The (O_N–Si_Al) defect complex in wurtzite aluminum nitride in P63mc (in its lowest form at each charge) was studied in DD-r²SCAN (remark: not checked against measurements), where its lowest principal value of the elastic dipole (positive if it expands the crystal) (charge -1, Fermi level at the valence band top) equals 0.3 eV, its middle principal value of the elastic dipole (positive if it expands the crystal) (charge -1, Fermi level at the valence band top) equals 2.6 eV and its highest principal value of the elastic dipole (positive if it expands the crystal) (charge -1, Fermi level at the valence band top) equals 10.8 eV.
A Zr atom (bonded to 4 Cl, and to 2 O of the surface) of intact adsorbed ZrCl4 on a-InGaZnO4 (6.9 OH/nm²) (coverage 0.86 per nm²) was studied in PBEsol ΔSCF on r²SCAN+rVV10 geometries (remark: not checked against measurements; one small patch, and a learned potential made the glass; the surface is metastable, as it has a lower form; a bond of the surface opens; less sure for a transition metal in a compound), where its core-level Zr 3d5/2 binding-energy shift (relative to Zr bonded to 4 Cl in gaseous ZrCl4) equals -2.90 eV.
Within rev-vdW-DF2, a bilayer of MoSSe (S-Mo-Se from the bottom) on MoSe2 in AbA AbA stacking (sites lettered from the bottom, anions in capitals, strained to a common lattice) (remark: not checked against measurements) is found to have an electrostatic potential step (vacuum above minus below) of 665.2 mV.
the gas-phase dissociation Et2S2⁺ → CH3CHSSCH2CH3⁺ + H (parent molecule: diethyl disulfide) was studied in ωB97M-V//ωB97X-D3(BJ) (remark: not checked against measurements), where its dissociation energy at 0 K equals 2.58 eV.
Within DFT (PBEsol), the band of the Si-O stretch of OH bonded to Si (mixed with the motion of the slab's own bonds; the higher in wavenumber of 2 such; one mode per cell) at the reacting site before the step O-H* + SiCl4 → O-SiCl3* + HCl on amorphous SiO2 with a surface OH density of 4.1 nm⁻² (1.5 nm² cell) (remark: not checked against measurements; one small patch, and a learned potential made the glass; rough, from few k-points) is found to have an infrared intensity (per cell, summed over both in-plane directions) of 29 km/mol.
the transfer of one hydrogen atom from adsorbed CH3CCH2 to the Mo/N-terminated β-Mo2N(001) surface to leave adsorbed CH2CCH2 was studied in optB88-vdW//rev-vdW-DF2 (remark: the same calculation in rev-vdW-DF2 missed its lab check), where its activation barrier from the adsorbed reactant equals 0.26 eV.
The reaction Si2H6(g) → Si2H5* + H* (dissociative adsorption) at the two atoms of one dimer (bare Ge and bare Ge) on clean Ge(001)-2×1, strained by −3.0% in its plane (2.41 nm² cell) was studied in transition-state theory on RPBE//r²SCAN+rVV10 (remark: r2SCAN+rVV10 missed its lab check on barriers), where its log10 of the rate of crossing the barrier in s⁻¹ (from the gas at 1 Torr, per free site, 300 °C) equals -6.1, its log10 of the rate of crossing the barrier in s⁻¹ (from the gas at 1 Torr, per free site, 400 °C) equals -5.0 and its log10 of the rate of crossing the barrier in s⁻¹ (from the gas at 1 Torr, per free site, 500 °C) equals -4.1.
the reaction CCHCHO* + O* → CCHCO* + OH* on Ru(0001) was studied in r²SCAN+rVV10//rev-vdW-DF2 (remark: the same calculation in rev-vdW-DF2 missed its lab check), where its activation barrier from the separately adsorbed reactants equals 1.72 eV.